* Cu4CaP2 (space group R-3m), -0.5% biaxial strain in the (0001) plane: HSE (remark: without LO-TO splitting) ω_max(Γ) 284 cm^-1
* Co2ZrP2 (space group I4/mmm): r²SCAN (remark: without LO-TO splitting) ω_max(Γ) 472 cm^-1
* ZnCd5S3Se3 (space group R3): r²SCAN (remark: without LO-TO splitting) ω_max(Γ) 275 cm^-1
* InGa3Te2S2 (space group P3m1), +1.12% shear strain between [1-100] and [11-20]: rVV10 (remark: without LO-TO splitting) ω_max(Γ) 275 cm^-1